Computed values

r2SCAN+U gives the (110) surface of La2NiO4 in Cmce (ending in half a plane of Ni over La) a site-projected magnetic moment of the outermost Ni atoms of 1.44 μ_B.

r2SCAN+U predicts that a MgAlCrO<sub>4</sub> spinel(001) slab in #74 (terminated by half a layer of Al<sub>2</sub>O<sub>4</sub> over Mg) has a site-projected magnetic moment of the outermost Cr atoms of 2.40 μ_B.